Crystal  Space group  Case  Functional  Calculated direct gap E<sub>g</sub>,dir [eV]  lab value
trigonal ordered Al<sub>0.5</sub>In<sub>0.5</sub>AgO<sub>2</sub>  P-3m1  -  LDA (VWN)  1.445  -
monoclinic BeMg<sub>3</sub>Te<sub>4</sub>  Cm  -  CAM-B3LYP  5.947  -
BaAgBiTe3  P21/m  -  HSE06 hybrid DFT  1.342  -
monoclinic Cs<sub>2</sub>KInI<sub>4</sub>  P2/m  -  HSE06 hybrid DFT  3.737  -
tetragonal TiSi<sub>4</sub>C<sub>5</sub>  I-4  (001) in-plane biaxial strain of +3.6%  DFT (PBEsol)  2.027  -
tetragonal SrTa<sub>2</sub>O<sub>6</sub> (strontium metatantalate)  P4/mmm  -  DD-RSH-CAM  5.055  SrTa2O6 (orthorhombic, Pnma): band gap = 4.4 eV
orthorhombic MgZn<sub>2</sub>Se<sub>3</sub>  Cmc2<sub>1</sub>  -  HSE06 hybrid DFT  2.874  -
27R-SiC  R3m  -0.8% biaxial strain in the (0001) plane  LAK  4.090  unstrained SiC (cubic, F-43m): smallest direct gap = 6.0 eV (300 K)